Relaxed structures from a DFT study of an N vacancy near the interface of HfO2 on GaN(0001)

They can include metastable forms and reference structures, such as a clean host or a free molecule. Learned potentials proposed many of the starting structures, and made any amorphous part.

A periodic cell (Ga75H4Hf36N74O73, charge +2, net moment 1 μB), relaxed in r2SCAN:
262
Lattice="11.4785 0 0 -0.4415 11.47 0 0.3635 -0.1144 23.3649" pbc="T T T"
N 6.696 0.417 0.087
N 0.556 1.587 0.148
N 8.88 2.561 0.06
N 5.752 3.405 0.079
N 4.789 6.429 0.098
N 10.291 7.877 0.092
N 0.984 10.297 0.107
N 7.97 5.65 0.244
N 6.992 8.638 0.185
N 4.173 9.384 0.194
N 3.646 0.969 0.288
N 2.609 3.884 0.252
N 10.816 4.658 0.257
N 9.31 10.925 0.313
Ga 1.155 5.088 0.732
Ga 8.81 9.08 0.718
Ga 8.445 0.827 0.807
Ga 5.365 1.644 0.849
Ga 10.645 2.852 0.844
Ga 7.513 3.789 0.788
Ga 4.358 4.585 0.753
Ga 0.487 8.572 0.797
Ga 2.793 10.605 0.755
Ga 2.242 2.143 0.941
Ga 9.79 6.129 0.854
Ga 6.591 6.867 0.941
Ga 3.591 7.714 0.942
Ga 5.839 10.098 0.85
Ga -0.371 11.401 0.989
N 4.439 4.59 2.734
N 1.335 5.351 2.676
N 0.49 8.414 2.737
N 8.867 9.138 2.71
N 2.721 10.679 2.745
N 8.453 0.76 2.759
N 5.358 1.544 2.781
N 10.66 2.984 2.799
N 7.564 3.818 2.75
N 9.746 6.121 2.792
N 6.642 6.862 2.835
N 3.565 7.639 2.842
N 5.814 9.977 2.793
N 2.247 2.239 2.853
N -0.393 11.418 2.877
Ga 6.693 0.278 3.43
Ga 3.605 0.981 3.428
Ga 8.881 2.534 3.426
Ga 5.783 3.335 3.397
Ga 2.679 4.066 3.372
Ga 11.06 4.806 3.387
Ga 7.995 5.59 3.437
Ga 4.877 6.336 3.449
Ga 1.78 7.111 3.395
Ga 10.191 7.9 3.41
Ga 7.117 8.668 3.415
Ga 4.047 9.444 3.427
Ga 0.98 10.169 3.447
Ga 9.292 10.911 3.421
Ga 0.484 1.742 3.491
N 5.796 3.306 5.346
N 2.689 4.066 5.335
N 1.802 7.107 5.349
N 6.695 0.236 5.366
N 3.599 0.986 5.366
N 0.488 1.754 5.416
N 8.89 2.525 5.378
N 11.086 4.815 5.351
N 8 5.592 5.38
N 4.902 6.355 5.381
N 10.207 7.886 5.361
N 7.125 8.644 5.364
N 4.039 9.406 5.369
N 0.949 10.159 5.386
N 9.319 10.92 5.367
Ga 8.457 0.734 6.015
Ga 5.37 1.51 5.974
Ga 2.27 2.271 5.98
Ga 10.652 3.043 6.033
Ga 7.564 3.802 5.998
Ga 4.461 4.568 5.983
Ga 1.367 5.327 6.004
Ga 9.773 6.099 6.008
Ga 6.671 6.869 6.016
Ga 3.57 7.625 6.003
Ga 0.488 8.377 6.02
Ga 8.882 9.147 6.032
Ga 5.806 9.917 6.003
Ga 2.717 10.674 6.011
Ga 11.084 11.431 6.01
N 5.387 1.486 7.908
N 2.281 2.262 7.924
N 7.583 3.791 7.945
N 4.483 4.563 7.925
N 5.804 9.899 7.947
N 2.716 10.665 7.949
N 11.535 -0.029 7.955
N 8.471 0.714 7.963
N 10.671 3.041 8.005
N 1.38 5.325 7.969
N 9.776 6.094 7.969
N 6.672 6.866 7.971
N 3.574 7.615 7.961
N 0.485 8.37 7.974
N 8.89 9.145 7.983
Ga 3.622 0.991 8.527
Ga 5.803 3.269 8.525
Ga 2.727 4.04 8.544
Ga 6.696 0.204 8.573
Ga 0.534 1.74 8.59
Ga 8.891 2.496 8.575
Ga 11.095 4.841 8.634
Ga 8.001 5.586 8.578
Ga 4.902 6.343 8.594
Ga 1.817 7.11 8.61
Ga 10.194 7.872 8.646
Ga 7.126 8.651 8.637
Ga 4.047 9.396 8.591
Ga 0.938 10.167 8.563
Ga 9.353 10.915 8.639
N 6.715 0.181 10.515
N 3.657 0.986 10.45
N 5.815 3.245 10.451
N 2.768 4.02 10.483
N 7.983 5.573 10.526
N 4.04 9.397 10.547
N 0.938 10.173 10.496
N 0.573 1.743 10.572
N 8.898 2.472 10.551
N 11.112 4.847 10.647
N 4.882 6.338 10.565
N 1.802 7.102 10.599
N 10.187 7.868 10.608
N 7.122 8.66 10.591
N 9.384 10.914 10.602
Ga 10.682 3.018 11.046
Ga 7.549 3.772 11.034
Ga 8.453 0.655 11.148
Ga 5.415 1.475 11.122
Ga 2.384 2.244 11.107
Ga 4.529 4.512 11.123
Ga 1.476 5.262 11.136
Ga 6.673 6.875 11.136
Ga 0.468 8.429 11.124
Ga 2.71 10.695 11.053
Ga 11.584 -0.048 11.245
Ga 3.572 7.641 11.19
Ga 9.705 6.105 11.285
Ga 8.88 9.144 11.35
Ga 5.78 9.925 11.253
O 2.507 10.988 12.842
O 5.455 1.233 12.928
O 10.615 2.792 12.907
O 7.51 3.657 12.908
O 2.103 5.253 12.947
H 8.846 9.248 12.903
O 2.552 2.31 13.002
O 4.817 4.197 12.951
O 6.421 6.866 12.987
O 0.635 8.603 13.006
O 0.347 0.032 13.126
O 8.351 0.596 13.078
O 9.243 6.223 13.056
O 3.408 7.86 13.085
O 5.674 9.907 13.122
Hf 0.708 1.899 13.918
Hf 8.837 2.475 13.855
Hf 1.551 7.02 13.882
Hf 3.985 0.774 14.073
Hf 6.452 5.077 14.087
Hf 5.162 8.009 14.167
Hf 3.368 4.323 14.347
Hf 1.249 10.164 14.329
O 4.712 6.017 14.617
Hf 6.932 11.041 14.565
O 11.443 5.972 14.67
O 8.968 4.091 15.019
Hf 9.423 6.193 14.987
O 6.851 8.992 14.977
O 1.456 3.415 15.072
O 3.122 10.432 15.13
O 1.879 0.8 15.18
O 10.504 1.825 15.358
O 4.069 2.454 15.373
O 2.421 5.896 15.441
O 5.642 0.326 15.502
O 7.779 1.713 15.506
O 1.482 8.263 15.486
O 7.425 6.289 15.573
O 5.996 4.078 15.8
O -0.1 10.173 15.827
O 8.601 10.738 15.895
O 4.321 8.35 16.119
O 9.72 7.952 16.206
Hf 0.697 4.908 16.285
Hf 6.099 2.178 16.63
Hf 10.743 0.206 16.689
Hf 7.87 8.848 16.658
Hf 2.578 2.03 16.834
O 9.921 5.286 16.826
Hf 4.262 10.352 16.801
Hf 9.365 3.12 16.87
Hf 2.984 7.122 16.981
O 2.463 4.103 17.177
Hf 0.007 8.574 17.164
O 6.286 10.136 17.165
O 4.588 5.828 17.32
Hf 6.64 5.452 17.425
O 0.746 6.553 17.483
O 3.556 0.372 17.642
O 7.544 3.437 17.564
O 11.299 3.67 17.631
O 0.945 1.34 17.737
O 6.932 7.495 17.907
O 2.078 8.883 17.885
O 9.836 1.451 18.025
O 4.208 2.628 18.229
O 10.729 10.234 18.215
O 6.15 0.93 18.318
Hf 3.723 4.546 18.727
O 8.278 9.576 18.667
Hf 10.331 5.595 18.804
O 8.37 5.762 18.868
O 4.442 9.943 18.872
O 2.977 6.554 19.062
O 10.402 7.627 19.083
O 5.799 4.709 19.187
Hf 6.469 10.582 19.16
Hf 11.593 2.47 19.281
Hf 4.396 0.986 19.591
O 1.789 3.861 19.618
O 10.028 3.734 19.686
Hf 7.972 7.607 19.703
Hf 2.809 9.149 19.714
Hf 9.717 10.53 19.938
O 8.411 0.183 20.414
O 11.372 0.721 20.377
O 6.502 8.926 20.417
O 2.435 10.895 20.427
O 5.535 2.424 20.738
O 1.401 7.902 20.717
O 5.807 0.007 20.756
O 3.891 4.69 20.933
O 2.768 1.708 21.031
O 9.128 8.774 21.003
Hf 6.13 4.344 21.097
O 10.206 5.91 21.065
Hf 2.875 6.519 21.061
O 4.013 8.121 21.088
O 6.848 6.458 21.151
O 11.282 9.927 21.167
O 7.908 3.411 21.256
Hf 10.92 7.846 21.279
O 11.666 3.043 21.395
Hf 7.145 1.331 21.514
Hf 1.392 0.102 21.628
Hf 2.137 3.51 21.607
Hf 9.928 3.968 21.736
Hf 5.827 8.06 22.044
O 1.67 5.636 22.288
H 4.009 0.972 22.64
H 8.2 5.782 22.622
H 9.75 10.834 22.664

A periodic cell (Ga75H4Hf36N74O73, charge +2, net moment 1 μB), relaxed in r2SCAN:
262
Lattice="11.4785 0 0 -0.4415 11.47 0 0.3635 -0.1144 23.3649" pbc="T T T"
N 6.708 0.454 0.065
N 8.946 2.649 0.083
N 5.76 3.448 0.059
N 2.559 4.024 0.074
N 10.966 4.766 0.135
N 4.823 6.445 0.143
N 10.249 7.898 0.108
N 0.978 10.317 0.124
N 0.553 1.627 0.184
N 6.97 8.668 0.183
N 4.141 9.407 0.204
N 7.991 5.682 0.269
N 9.313 10.961 0.309
N 3.67 1.022 0.372
Ga 4.36 4.621 0.726
Ga 8.778 9.119 0.715
Ga 8.469 0.889 0.78
Ga 10.707 2.934 0.829
Ga 7.533 3.832 0.78
Ga 1.212 5.13 0.838
Ga 9.814 6.138 0.837
Ga 0.401 8.625 0.802
Ga 5.835 10.121 0.835
Ga 2.787 10.654 0.791
Ga 5.393 1.685 0.855
Ga 2.239 2.223 0.89
Ga 6.623 6.902 0.945
Ga 3.656 7.728 0.968
Ga -0.377 11.457 1.006
N 8.46 0.798 2.74
N 7.565 3.851 2.746
N 4.431 4.613 2.716
N 1.348 5.365 2.743
N 0.492 8.44 2.729
N 8.865 9.171 2.711
N 5.375 1.581 2.787
N 2.255 2.302 2.82
N 10.671 3.044 2.787
N 9.763 6.135 2.781
N 6.648 6.893 2.844
N 3.558 7.669 2.85
N 5.811 10.012 2.787
N 2.715 10.71 2.767
N -0.391 11.454 2.891
Ga 6.703 0.312 3.427
Ga 3.606 1.028 3.41
Ga 8.889 2.57 3.414
Ga 5.79 3.369 3.399
Ga 2.699 4.091 3.418
Ga 11.06 4.839 3.431
Ga 8.002 5.619 3.437
Ga 4.884 6.359 3.447
Ga 1.779 7.146 3.417
Ga 10.184 7.924 3.407
Ga 7.114 8.703 3.42
Ga 4.05 9.483 3.438
Ga 9.29 10.946 3.422
Ga 0.495 1.79 3.477
Ga 0.975 10.2 3.459
N 5.798 3.34 5.346
N 6.696 0.268 5.364
N 3.595 1.021 5.354
N 0.492 1.79 5.406
N 8.895 2.556 5.37
N 2.696 4.096 5.362
N 11.086 4.847 5.378
N 8.005 5.622 5.38
N 4.901 6.384 5.379
N 1.8 7.14 5.362
N 10.206 7.914 5.359
N 7.124 8.677 5.367
N 4.039 9.437 5.375
N 0.946 10.188 5.393
N 9.316 10.952 5.368
Ga 11.524 -0.004 6.012
Ga 8.455 0.767 6.019
Ga 5.368 1.54 5.973
Ga 2.27 2.296 5.993
Ga 10.652 3.068 6.044
Ga 7.569 3.831 6.001
Ga 4.47 4.599 6
Ga 1.369 5.359 6.024
Ga 9.77 6.132 6.025
Ga 6.673 6.899 6.018
Ga 3.572 7.656 6.011
Ga 0.483 8.409 6.033
Ga 8.881 9.179 6.036
Ga 5.807 9.951 6.011
Ga 2.716 10.709 6.013
N 5.381 1.514 7.907
N 2.276 2.289 7.932
N 7.584 3.818 7.947
N 4.484 4.591 7.935
N 11.533 0.002 7.958
N 8.466 0.743 7.967
N 10.669 3.066 8.01
N 1.376 5.352 7.982
N 9.773 6.122 7.981
N 6.672 6.894 7.972
N 3.571 7.644 7.965
N 0.48 8.399 7.983
N 8.888 9.173 7.986
N 5.801 9.93 7.953
N 2.712 10.697 7.951
Ga 3.618 1.021 8.542
Ga 5.805 3.293 8.533
Ga 6.689 0.235 8.584
Ga 0.53 1.768 8.605
Ga 8.89 2.523 8.588
Ga 2.726 4.066 8.553
Ga 11.09 4.865 8.648
Ga 7.997 5.612 8.589
Ga 4.901 6.374 8.599
Ga 1.813 7.139 8.62
Ga 7.123 8.68 8.643
Ga 4.042 9.427 8.598
Ga 0.935 10.198 8.574
Ga 9.35 10.945 8.646
Ga 10.19 7.9 8.661
N 6.701 0.211 10.526
N 3.647 1.017 10.463
N 5.816 3.267 10.456
N 2.765 4.047 10.487
N 7.978 5.597 10.537
N 0.934 10.2 10.508
N 0.567 1.77 10.581
N 8.896 2.493 10.559
N 4.878 6.367 10.565
N 1.794 7.125 10.601
N 10.182 7.891 10.621
N 7.116 8.688 10.593
N 4.03 9.425 10.551
N 9.379 10.94 10.608
N 11.103 4.867 10.658
Ga 2.375 2.276 11.126
Ga 10.676 3.038 11.077
Ga 7.549 3.793 11.05
Ga 4.529 4.539 11.118
Ga 1.467 5.285 11.14
Ga 6.668 6.903 11.142
Ga 0.464 8.454 11.138
Ga 2.707 10.726 11.074
Ga 8.443 0.676 11.158
Ga 5.403 1.504 11.152
Ga 3.564 7.666 11.188
Ga 11.578 -0.02 11.257
Ga 9.699 6.128 11.303
Ga 5.77 9.951 11.262
Ga 8.873 9.17 11.358
O 10.609 2.798 12.931
O 7.516 3.668 12.92
O 4.825 4.219 12.943
H 8.839 9.264 12.911
O 2.507 11.02 12.861
O 5.402 1.279 12.955
O 2.527 2.379 13.021
O 2.078 5.256 12.951
O 6.414 6.889 12.987
O 0.634 8.614 13.02
O 0.342 0.056 13.137
O 8.326 0.597 13.081
O 9.245 6.225 13.08
O 3.389 7.865 13.079
O 5.647 9.927 13.124
Hf 8.821 2.459 13.883
Hf 1.552 7.029 13.894
Hf 0.704 1.907 13.964
Hf 3.953 0.805 14.137
Hf 6.457 5.096 14.08
Hf 5.137 8.018 14.169
Hf 3.36 4.311 14.323
Hf 1.25 10.181 14.339
O 4.718 6.021 14.622
Hf 6.905 11.042 14.583
O 11.456 5.966 14.682
Hf 9.451 6.159 15.008
O 6.811 8.973 14.961
O 8.964 4.088 15.053
O 1.907 0.798 15.161
O 1.49 3.382 15.176
O 3.115 10.423 15.151
O 10.476 1.808 15.358
O 4.01 2.502 15.425
O 2.435 5.88 15.437
O 5.608 0.353 15.528
O 7.783 1.681 15.507
O 1.496 8.246 15.51
O 7.453 6.327 15.587
O 6.061 4.075 15.778
O -0.124 10.133 15.808
O 8.545 10.666 15.86
O 4.298 8.357 16.126
O 9.71 7.904 16.244
Hf 0.713 4.909 16.309
Hf 10.686 0.13 16.645
Hf 7.823 8.764 16.636
Hf 6.062 2.184 16.66
Hf 4.228 10.376 16.828
Hf 9.391 3.11 16.889
O 10.007 5.226 16.86
Hf 2.512 2.117 16.966
Hf 2.994 7.114 16.979
O 6.251 10.099 17.139
Hf 0.004 8.551 17.185
O 2.444 4.246 17.331
O 4.657 5.824 17.306
Hf 6.723 5.424 17.404
O 0.833 1.154 17.537
O 0.753 6.535 17.521
O 7.566 3.402 17.583
O 11.409 3.577 17.618
O 3.528 0.441 17.68
O 6.878 7.453 17.923
O 2.031 8.831 17.931
O 9.809 1.399 18.031
O 4.452 2.728 18.052
O 10.646 10.172 18.192
O 6.092 0.849 18.329
Hf 3.896 4.568 18.684
O 8.215 9.496 18.656
O 8.462 5.78 18.808
O 4.403 9.813 18.844
Hf 10.462 5.582 18.853
O 3.088 6.639 19.083
O 10.519 7.619 19.136
Hf 6.392 10.509 19.137
Hf 11.522 2.209 19.158
O 5.909 4.764 19.211
O 2.177 2.607 19.322
Hf 4.293 1.075 19.587
O 10.063 3.679 19.617
Hf 7.908 7.53 19.716
Hf 2.816 9.04 19.752
Hf 9.648 10.418 19.932
O 11.334 0.555 20.343
O 2.299 10.827 20.304
O 8.345 0.099 20.396
O 6.43 8.874 20.414
O 1.273 5.07 20.547
O 5.684 -0.014 20.729
O 5.521 2.439 20.679
O 3.88 4.601 20.858
O 1.374 7.867 20.929
Hf 2.694 6.336 20.992
O 9.043 8.697 20.997
Hf 6.185 4.317 21.12
O 10.045 5.87 21.084
O 3.95 7.972 21.148
O 7.933 3.336 21.235
O 6.829 6.416 21.183
O 11.193 9.836 21.227
O 11.676 2.831 21.285
Hf 10.852 7.799 21.284
Hf 7.07 1.25 21.446
O 2.928 1.476 21.407
Hf 2.133 3.312 21.362
Hf 1.376 -0.001 21.623
Hf 9.973 3.892 21.628
Hf 5.748 8.019 22.03
H 8.267 5.788 22.637
H 3.968 0.996 22.718
H 9.775 10.857 22.661

A periodic cell (Ga75H4Hf36N74O73, charge +3), relaxed in r2SCAN:
262
Lattice="11.4785 0 0 -0.4415 11.47 0 0.3635 -0.1144 23.3649" pbc="T T T"
N 10.3 7.916 0.041
N 0.995 10.34 0.039
N 6.743 0.463 0.057
N 0.642 1.797 0.127
N 8.989 2.702 0.132
N 5.794 3.488 0.093
N 2.61 4.13 0.125
N 11.135 4.798 0.088
N 8.069 5.677 0.219
N 4.91 6.493 0.199
O 1.907 7.085 0.235
N 7.028 8.679 0.156
N 4.18 9.43 0.175
N 9.373 11.024 0.229
N 3.678 1.089 0.259
Ga 0.513 8.566 0.712
Ga 8.847 9.153 0.656
Ga 2.826 10.69 0.705
Ga 8.505 0.927 0.772
Ga 5.428 1.72 0.828
Ga 7.547 3.859 0.815
Ga 4.442 4.677 0.75
Ga 9.893 6.146 0.778
Ga 5.867 10.12 0.815
Ga 0.132 0.073 0.901
Ga 10.73 3.044 0.87
Ga 1.307 5.292 0.945
Ga 2.334 2.3 0.961
Ga 6.7 6.921 0.959
Ga 3.682 7.756 0.969
N 8.502 0.827 2.721
N 4.475 4.648 2.738
N 9.821 6.152 2.731
N 0.55 8.464 2.667
N 8.922 9.204 2.658
N 2.757 10.748 2.698
N 0.103 0.04 2.797
N 5.406 1.602 2.758
N 2.312 2.336 2.846
N 10.715 3.086 2.803
N 7.604 3.878 2.763
N 1.397 5.401 2.829
N 6.712 6.918 2.847
N 5.857 10.031 2.766
N 3.605 7.701 2.851
Ga 6.742 0.331 3.403
Ga 3.654 1.036 3.41
Ga 8.929 2.593 3.416
Ga 5.823 3.391 3.4
Ga 8.063 5.647 3.433
Ga 4.933 6.401 3.448
Ga 1.829 7.198 3.436
Ga 10.245 7.954 3.354
Ga 7.173 8.736 3.396
Ga 4.088 9.511 3.411
Ga 1.009 10.229 3.391
Ga 9.35 10.977 3.374
Ga 0.535 1.817 3.471
Ga 2.751 4.133 3.455
Ga 11.107 4.876 3.457
N 6.732 0.286 5.342
N 3.631 1.034 5.346
N 5.832 3.353 5.345
N 10.246 7.93 5.319
N 7.165 8.699 5.344
N 0.979 10.21 5.34
N 9.363 10.972 5.326
N 0.531 1.807 5.395
N 8.934 2.571 5.366
N 2.735 4.112 5.386
N 11.12 4.867 5.393
N 8.048 5.639 5.373
N 4.941 6.404 5.378
N 1.839 7.167 5.373
N 4.072 9.462 5.353
Ga 11.565 0.01 5.989
Ga 8.494 0.776 5.994
Ga 5.403 1.551 5.963
Ga 2.308 2.309 5.994
Ga 10.689 3.083 6.04
Ga 7.605 3.846 5.991
Ga 4.51 4.619 6.003
Ga 1.406 5.382 6.027
Ga 9.808 6.158 6.018
Ga 6.713 6.92 6.001
Ga 3.612 7.68 6.003
Ga 0.515 8.436 6.011
Ga 8.924 9.196 6
Ga 5.84 9.967 5.988
Ga 2.743 10.721 5.996
N 11.564 0.008 7.94
N 8.493 0.745 7.947
N 5.403 1.516 7.896
N 2.305 2.293 7.934
N 7.61 3.821 7.94
N 4.51 4.599 7.937
N 5.825 9.934 7.934
N 2.733 10.702 7.939
N 10.701 3.071 8.008
N 1.406 5.358 7.984
N 9.803 6.133 7.973
N 6.698 6.902 7.955
N 3.599 7.652 7.958
N 0.506 8.409 7.966
N 8.917 9.18 7.956
Ga 3.643 1.022 8.538
Ga 5.825 3.294 8.518
Ga 6.712 0.239 8.56
Ga 0.561 1.77 8.598
Ga 8.92 2.524 8.565
Ga 2.752 4.071 8.554
Ga 11.119 4.873 8.638
Ga 8.023 5.623 8.564
Ga 4.928 6.382 8.589
Ga 1.838 7.146 8.607
Ga 10.217 7.912 8.643
Ga 7.152 8.685 8.617
Ga 4.064 9.432 8.581
Ga 0.959 10.201 8.566
Ga 9.38 10.946 8.616
N 5.823 3.257 10.443
N 6.713 0.208 10.505
N 3.664 1.011 10.467
N 8.921 2.488 10.546
N 2.782 4.038 10.498
N 7.994 5.598 10.511
N 4.04 9.417 10.539
N 0.948 10.189 10.505
N 0.592 1.765 10.585
N 4.892 6.363 10.558
N 1.81 7.115 10.594
N 10.199 7.892 10.605
N 7.135 8.68 10.573
N 9.401 10.932 10.581
N 11.126 4.866 10.653
Ga 7.563 3.793 10.988
Ga 8.461 0.663 11.107
Ga 2.397 2.268 11.135
Ga 10.701 3.038 11.06
Ga 4.548 4.535 11.112
Ga 1.489 5.281 11.144
Ga 6.682 6.897 11.127
Ga 0.482 8.439 11.133
Ga 2.72 10.717 11.063
Ga 11.592 -0.026 11.243
Ga 5.421 1.497 11.15
Ga 3.573 7.658 11.18
Ga 5.785 9.939 11.22
Ga 9.715 6.126 11.269
Ga 8.89 9.167 11.336
O 10.624 2.804 12.928
O 7.489 3.639 12.852
O 4.818 4.194 12.946
H 8.836 9.278 12.892
O 2.484 11.005 12.855
O 8.326 0.574 13.035
O 5.394 1.247 12.963
O 2.091 5.216 12.983
O 9.242 6.225 13.041
O 6.392 6.841 12.975
O 0.632 8.559 13.025
O 0.332 0.051 13.135
O 2.547 2.349 13.062
O 3.366 7.833 13.079
O 5.649 9.904 13.083
Hf 8.809 2.444 13.776
Hf 1.525 6.971 13.933
Hf 0.711 1.892 13.969
Hf 3.932 0.769 14.129
Hf 6.471 5.054 14.052
Hf 5.096 7.956 14.163
Hf 1.226 10.143 14.32
Hf 3.381 4.295 14.35
Hf 6.867 10.976 14.484
O 4.7 5.992 14.629
O 11.435 5.903 14.698
O 6.773 8.935 14.924
O 8.828 4.073 14.966
Hf 9.419 6.157 14.965
O 3.082 10.388 15.134
O 1.83 0.749 15.206
O 1.51 3.323 15.26
O 7.753 1.664 15.436
O 10.452 1.813 15.354
O 5.607 0.27 15.468
O 4.032 2.416 15.537
O 2.406 5.796 15.51
O 1.457 8.198 15.531
O 7.408 6.29 15.578
O 5.961 4.027 15.73
O 11.303 10.085 15.766
O 8.52 10.637 15.819
O 4.253 8.307 16.128
O 9.649 7.875 16.197
Hf 0.671 4.847 16.377
Hf 6.098 2.1 16.539
Hf 10.613 0.062 16.558
Hf 7.747 8.68 16.608
Hf 9.297 3.106 16.768
O 9.94 5.158 16.755
Hf 4.198 10.328 16.817
Hf 2.478 2.078 16.989
Hf 2.934 7.095 17.021
O 6.23 10.069 17.122
Hf -0.05 8.509 17.171
O 4.508 5.704 17.344
Hf 6.55 5.366 17.373
O 7.502 3.346 17.487
O 0.655 6.498 17.534
O 2.247 4.143 17.574
O 3.456 0.339 17.664
O 0.796 1.265 17.749
O 11.239 3.613 17.77
O 6.78 7.396 17.893
O 9.638 1.323 17.953
O 1.91 8.806 17.966
O 10.585 10.174 18.125
O 5.964 0.857 18.249
O 3.831 2.63 18.567
O 8.182 9.412 18.612
O 8.317 5.697 18.73
Hf 10.276 5.474 18.786
O 4.357 9.693 18.811
Hf 3.71 4.691 18.945
O 5.81 4.495 19.107
O 3.084 6.733 19.101
O 10.302 7.545 19.071
Hf 6.353 10.42 19.117
Hf 11.067 2.079 19.165
Hf 4.25 0.909 19.582
O 9.73 3.626 19.592
Hf 7.908 7.484 19.653
Hf 2.825 8.774 19.753
Hf 9.606 10.294 19.889
O 8.323 0.009 20.319
O 11.186 0.475 20.437
O 6.41 8.779 20.36
O 2.494 10.673 20.431
O 1.902 4.686 20.556
O 5.268 11.333 20.683
O 5.418 2.305 20.827
O 2.485 1.616 20.893
O 1.36 7.546 20.943
O 11.357 9.663 20.908
Hf 6.142 4.233 21.05
O 4.294 5.011 21.047
O 10.133 5.776 20.992
O 9.039 8.658 21.013
O 11.388 2.858 21.167
O 6.929 6.343 21.158
Hf 10.85 7.698 21.24
O 7.88 3.117 21.255
O 3.955 7.851 21.255
Hf 7.051 1.147 21.425
Hf 0.957 11.271 21.468
Hf 9.75 3.859 21.631
Hf 2.781 6.258 21.577
Hf 1.734 3.171 21.839
Hf 5.826 7.943 22.04
H 4.044 1.098 22.611
H 8.236 5.819 22.608
H 9.755 10.996 22.578
